Simulation summary

## Ti7NbN8 (Fm-3m), (110) surface, ending in Ti3NbN4 over Ti4N4
r2SCAN results
E_vac − EF: 3.1 eV

## pyrite-type RhSe2, (110) slab, outermost layer half a plane of Se, subsurface RhSe and Se
r2SCAN results
E_vac − EF: 5.2 eV

## RuSc3Si3 (Pnma, no. 62), (100) slab, outermost layer Sc, subsurface RuSi
r2SCAN results
E_vac − EF: 3.7 eV

## CrN2W (Amm2, no. 38), (001) slab, outermost layer W, subsurface Cr
r2SCAN results
E_vac − EF: 4.1 eV

## Sc3Rh3GeAs2 (P-62m), (0001) surface, ending in Rh3As2 over Sc3Ge
r2SCAN results
E_vac − EF: 5.4 eV

## Al5Ba5Sn (P-6m2, no. 187), (10-10) slab, outermost layer half a plane of Ba, subsurface 2 Al
r2SCAN results
E_vac − EF: 2.1 eV

## CaCu (P21/m), (100) surface, ending in CaCu over CaCu
r2SCAN results
E_vac − EF: 2.7 eV

## anti-NiAs-type NNb, (0001) slab, outermost layer half a plane of Nb, subsurface N
r2SCAN results
E_vac − EF: 4.0 eV
measured: NNb (phase not stated): work function = 3.92 eV